Formula	System	Theory	Remark	r_min(Ir–N) across the interface [angstrom]	r_min(Ir–Si) across the interface [angstrom]
coincidence interface of Ir(111) with β-Si3N4(0001)	25:3 surface unit cells, twist angle 30°, in-plane strain in Si₃N₄ of 3.2% and 3.2%	r2SCAN meta-GGA	an idealized interface	2.04	2.26